First-principles data

Sc3InN2 [P63/mmc] | r2SCAN meta-GGA | wavelength of the dip in reflectivity: 420 nm | reflectance at the dip minimum: 27 %
rhombohedral HfTiAs2 [R3m, No. 160] | r2SCAN meta-GGA | wavelength of the dip in reflectivity: 570 nm | reflectance at the dip minimum: 44 %
tetragonal BaSr2CaAu [P4/mmm, No. 123] | r2SCAN meta-GGA | wavelength of the dip in reflectivity: 430 nm | reflectance at the dip minimum: 47 %
V2W [Fd-3m] | r2SCAN meta-GGA | wavelength of the dip in reflectivity: 670 nm | reflectance at the dip minimum: 56 %
tetragonal CrMnCuAu [I-4m2, No. 119] | r2SCAN meta-GGA | wavelength of the dip in reflectivity: 550 nm | reflectance at the dip minimum: 50 %
TmCuGe [P63/mmc] | r2SCAN meta-GGA | wavelength of the dip in reflectivity: 720 nm | reflectance at the dip minimum: 56 %
monoclinic Ca4RuIn [C2/c, No. 15] | r2SCAN meta-GGA | wavelength of the dip in reflectivity: 400 nm | reflectance at the dip minimum: 46 %
ZrNiAs [P63/mmc] | r2SCAN meta-GGA | wavelength of the dip in reflectivity: 500 nm | reflectance at the dip minimum: 42 %